hydroxylated monoclinic HfO2(-111) surface with 2.3 terminal and 2.3 bridging OH groups per nm², HfCl4 adsorbed on a full inhibitor layer of aniline (bound by aniline + OH* → C6H6N* + H2O; 4.6 per nm²), less one molecule per cell,, surface cell area 1.31 nm² by r²SCAN+rVV10 -> nearest-neighbour distance from the molecule's Hf to inhibitor C 2.80 Å, height of the precursor Hf atom above the topmost heavy atom of the undisturbed layer 1.5 Å, net Bader charge of the adsorbed molecule -0.08 e
bare cubic TaN(100), distorted, HfCl4 adsorbed on a full inhibitor layer of 3-hexyne (bound by hexyne → C6H9* + ½ H2; 3.2 per nm²), less one molecule per cell,, 1.54 nm² cell by r²SCAN+rVV10 (remark: it binds more strongly between the inhibitors; its electronic state is in doubt; the ideal slab's distortion is peculiar to this cell) -> nearest-neighbour distance from the molecule's Hf to inhibitor C 2.16 Å, closest Cl···Ta contact, Cl of the molecule to Ta of the surface 2.56 Å, height of the precursor Hf atom above the topmost heavy atom of the undisturbed layer -0.2 Å, net Bader charge of the adsorbed molecule -0.33 e